Computed values

HfZr₅N₅ (P-1, #2) / r²SCAN+SOC / density of states within about 0.4 eV of the Fermi level 0.367 states/eV per atom
Nb₄Mo₃Cr(110) (P4/mmm, #123), 4.5 Å film / PBEsol / work function 4.47 eV
Y₄HfCN₄ (I4/m, #87) / PET-OMat-S (machine-learned potential) / bulk modulus 163 GPa
LaCO(010) (C2/m, #12), 5.9 Å film / optB88-vdW / electron affinity 1.70 eV